{"compound": "Ca2NiV2O9", "space_group": "P21/m", "method": "r2SCAN+U", "density [g/cm³]": 3.69}